* LuScMo2C4 (P-3m1, No. 164), element: C: r²SCAN mean C 1s core-level shift due to screening -1.60 eV